{"compound": "CsNa2Bi", "space_group": "Pmmn", "system": "neutral Cs vacancy, 32-atom cell, from the pure elements", "method": "HSE06", "remark": "doubtful: it includes the strain energy of another functional's geometry", "defect formation energy [eV]": 1.89}
{"compound": "Mg15Sc", "space_group": "P-6m2, #187", "system": "Zn_Mg center (site 3 of 5), on 1 of 45 sublattice sites", "method": "LDA", "remark": "doubtful: it includes the strain energy of another functional's geometry", "substitution energy [eV]": -0.06}
{"compound": "TiV2Ru(110) slab", "space_group": "F-43m, #216", "system": "thickness t = 6.4 Å", "method": "mTASK", "density of states within about 0.2 eV of the Fermi level [states/eV per atom]": 1.250}
{"compound": "BiAlTe3(001) slab", "space_group": "P2_1/m, #11", "system": "thickness t = 21.4 Å", "method": "r2SCAN", "ionization energy [eV]": 4.29}
{"compound": "double perovskite Sc2MnNiO6", "system": "neutral V_Mn center, pure-element reservoirs, 40-atom supercell", "method": "r2SCAN", "remark": "not the ground state", "defect formation energy [eV]": 7.19}
{"compound": "ordered Ga0.5Al0.5As0.25Sb0.75", "space_group": "Cm, #8", "system": "neutral Ga_i center, pure-element reservoirs, 48-atom supercell", "method": "PET-MAD-S 1.6 (machine-learned potential)", "defect formation energy [eV]": 1.47}
{"compound": "Ta8V8Fe5Co3", "space_group": "P422, #89", "method": "HSE12", "volume [Å³/atom]": 13.9}
{"compound": "wurtzite GaN", "space_group": "P6_3mc, #186", "system": "Re_Ga center, on 1 of 18 sublattice sites", "method": "HSE06", "computed widest gap near the Fermi level [eV]": 2.462, "computed gap between filled and empty levels [eV]": 0.574, "measured": "undoped GaN (2H, P63mc): band gap = 3.44 eV (direct)"}